Simulation summary

PBEsol run on InAl₂NP₂ [P3m1], pressure: 4 GPa finished: lowest optical phonon frequency at Γ (imaginary shown as negative) = 64.83 cm^-1
MACE-MPA-0 (machine-learned potential) run on Y-Mg-Ag compound Y₄MgAg [P4/mmm] finished: lowest optical phonon frequency at Γ (imaginary shown as negative) = 55.71 cm^-1
EAM (force field) run on WNi [Cmcm] finished: lowest optical phonon frequency at Γ (imaginary shown as negative) = 38.46 cm^-1
r2SCAN+D3(BJ) run on strontium bismuth oxide SrBi₂O₄ [C2/m] finished: lowest optical phonon frequency at Γ (imaginary shown as negative) = 35.18 cm^-1